Simulation summary

Q: What does RPBE at r²SCAN's lattice give for the Be(B)-Hᵢ complex in c-BAs (Cs-symmetric defect, net charge 0)?
A: The bond length H-Be (at the defect, 64-site cell, one k-point) is 1.381 Å.

Task: estimate the r2SCAN meta-GGA result for Sn on N's site in TiN (Fm-3m) (remark: not checked against measurements).
Answer: solution energy (against bulk Sn and N2) 11.84 eV

Q: What does r²SCAN+rVV10 give for the reaction Pd(Me2amd)2* → Pd vacancy + Pd(Me2amd)2(g) (Me2amd = N,N'-dimethylacetamidinate) at a top Pd atom (originally bonded to 4 Cl) on (110) surface of α-PdCl₂ (1.55 nm^2 surface supercell) (remark: not checked against measurements)?
A: The desorption energy of the etch product is 3.98 eV.

Task: estimate the optB88-vdW on rev-vdW-DF2 geometries result for an ordered monolayer of the aminosilane C12H29NSi (O-H* + R-SiMe2(NMe2) → O-SiMe2R* + HNMe2, R = octyl) on hydroxylated α-Al2O3(1-102), with 4.1 terminal OH and 4.1 bridging OH per nm² (remark: not checked against measurements; a small difference, which magnifies errors).
Answer: reaction energy per added molecule (on going from 2.05 to 2.74 per nm², negative if favourable) -1.0 eV

Task: estimate the B3LYP-D4/C-PCM result for the second transition state in the aqueous oxidation of the Si-Ge bond of Si(OH)3-GeH3 (a cluster model of SiGe) by H2O2 with NH3 (3 further explicit waters, etchant at 1 mol/L, its parts already together, multistep oxidation; at this point: Ge-O forms, Si-Ge breaks, O-O breaks and H transfer).
Answer: Si-Ge distance (bond to the leaving group) 2.582 Å and magnitude of the imaginary frequency 421 cm-1

Q: What does RPBE//rev-vdW-DF2 give for the SiH₃N(CH₃)₂* → SiH₂N(CH₃)₂* + H* step on Si-terminated CoSi₂(111) at a CO precoverage of 3.6 nm⁻² (cell cross-section 1.12 nm^2) (remark: any barrier to entering the layer is left out)?
A: The energy of the transition state relative to the gas-phase reactant is 0.96 eV.

Task: estimate the HSE06 hybrid DFT result for N on Si's site near the interface of pseudomorphic Si0.75Ge0.25 on Si(001) (2.4 Å into the Si from interface 1, at a site bonded to 4 Si) (remark: one site in one model; shallow levels aren't counted).
Answer: stable charge with the Fermi level at the VBM of Si0.75Ge0.25 1 e and stable charge with the Fermi level at the CBM of Si0.75Ge0.25 -1 e

Task: estimate the r2SCAN meta-GGA result for CdTe (F-43m) with Na on 1.56% of the Cd sites (2.3×10²⁰ cm⁻³) (periodic array of neutral dopants, at the undoped r2SCAN+rVV10 lattice, no spin-orbit coupling) (remark: not checked against measurements).
Answer: Fermi level below the valence band edge (undoped host with as many holes in jellium) 0.081 eV

Q: What does HSE06 ΔSCF on r²SCAN geometries give for an In atom (with a share of the trapped electrons; neighbours O at 2.11, 2.21, 2.23 and 2.24 Å; nearest metal In at 2.81 Å; 2.28 Å from the defect) at an O vacancy holding one H (charge -1; as H on metal; the missing O was bonded to 4 In; nearest metals In at 2.0 Å, In at 2.3 Å, In at 2.3 Å, In at 2.3 Å and In at 3.6 Å) in amorphous In-Ga oxide (In:Ga = 3:1) (remark: not checked against measurements; a learned potential made the glass; it may ionize in a larger cell; metals trap two of the electrons, and in HSE06 such forms are almost never as stable as charge +1; without the cell's charged background, about 0.2 eV higher per unit of positive charge)?
A: The core-level In 3d binding-energy shift (relative to its element's mean in the defect-free film) is -0.64 eV.

Q: What does DD-r²SCAN give for the Hᵢ defect in ZnTe (spin-polarized, total moment 1 μB at charge state 0 and 0 μB at charge state -1) (remark: one charge is never the lowest (negative U); from an extrapolated curve; such values missed their lab check)?
A: The relaxation energy (charge 0, from the geometry of charge -1) is 1.03 eV.

Q: What does r2SCAN meta-GGA give for an O atom (neighbours Ga at 1.89 Å (which has 5 O), Ga at 1.90 Å (3 O), In at 2.16 Å (6 O), Zn at 2.32 Å (5 O); 3.0 Å from the defect) at an O vacancy with one H 2.3 Å away (charge 0; as H on metal; the missing O was bonded to 1 Ga and 2 Zn; the metals nearest to the vacant site are Ga at 1.7 Å, Zn at 1.8 Å, Zn at 2.2 Å, Zn at 2.6 Å and Ga at 3.2 Å) in amorphous In-Ga-Zn-O (In:Ga:Zn = 1:3:6) (remark: not checked against measurements; a learned potential made the glass; this form is never the stable one in HSE06)?
A: The isotropic ¹⁷O hyperfine coupling is -39.9 MHz, the principal ¹⁷O hyperfine value (smallest in size) is -33.1 MHz, the principal ¹⁷O hyperfine value (middle in size) is -33.2 MHz and the principal ¹⁷O hyperfine value (largest in size) is -53.4 MHz.

Task: estimate the transition-state theory on r²SCAN+rVV10 result for the reaction Si-N + CH3OH → Si-OCH3 + H-N of one molecule with one Si-N bond in amorphous SiOCN with 11% H (modelled as Si40O40N18C10H14) (at one 1.72 Å bond picked as typical, with the attacked Si bonded to 2 O and 2 N, and the leaving N to 3 Si at angles of 122° and 127° to the bond) (remark: not checked against measurements; the glass is a bond-switching model; other bonds change too; the attacked bond doesn't fully break; no tunnelling or back reaction).
Answer: log10 of the prefactor in s⁻¹ (including the zero-point term, 25 °C) 14.0, log10 of the rate constant in s⁻¹ (once the molecule is beside the bond, 400 °C) -6.7, log10 of the rate per bond in s⁻¹ (in equilibrium with the gas at 1 bar, 400 °C) -14.8, log10 of the prefactor in s⁻¹ (including the zero-point term, 400 °C) 13.0, log10 of the rate constant in s⁻¹ (once the molecule is beside the bond, 900 °C) 1.4 and log10 of the rate per bond in s⁻¹ (in equilibrium with the gas at 1 bar, 900 °C) -6.9